Computed values

Ti$_{3}$Se$_{4}$ (C2/m) by DFT (r2SCAN) => cell parameter a 13.52 Å, b 3.559 Å, c-axis lattice parameter 6.492 Å, D$_{calc}$ 5.556 g/cc, average distance from each atom to its closest neighbor 2.555 Å, conventional unit-cell parameter β 118.5 degrees